Calculated properties

| compound | symmetry | method | atomic volume [Å³ per atom] |
|---|---|---|---|
| AgS | Cmcm | r²SCAN | 22.0 |